| compound | symmetry | system | functional | remark | specific surface energy [J m-2] |
|---|---|---|---|---|---|
| Li2CaTiO4 | I-42m | (001) surface | r2SCAN meta-GGA | may be polar | 2.02 |
| GeSeS | C2, #5 | (1 0 -1)-oriented surface | r2SCAN meta-GGA | - | 0.21 |
| TbPbSn₂ | P4/mmm, #123 | (1 1 0)-oriented surface | r²SCAN+rVV10 | - | 0.70 |
| AuScS2 | Pnma | (100) surface | r2SCAN meta-GGA | - | 0.39 |
| Cr₄Ga | R-3m, #166 | (10-11)-oriented surface | r2SCAN meta-GGA | may be polar | 2.24 |
| Ti₃Co₃BeB₂ | P-62m, #189 | (20-21)-oriented surface, spin polarization neglected | DFT (PBEsol) | - | 3.05 |
| Hf₃GeO₈ | I-42m, #121 | (1 1 1)-oriented surface | r2SCAN meta-GGA | - | 1.58 |
| RuPtAl₂ | P4/mmm, #123 | (2 1 1)-oriented surface | r2SCAN meta-GGA | - | 2.30 |
| NiAs-type platinum monobismuthide | - | (20-21)-oriented surface | r2SCAN meta-GGA | - | 0.78 |
| HgAsP | I2₁2₁2₁, #24 | (1 1 0)-oriented surface | r2SCAN meta-GGA | - | 0.39 |
| Be₂PdSe₃ | P4₂/mmc, #131 | (1 1 6)-oriented surface | r2SCAN meta-GGA | - | 0.64 |
| Na₄Pt₂O | I4/mmm, #139 | (1 1 0)-oriented surface | r2SCAN meta-GGA | - | 0.39 |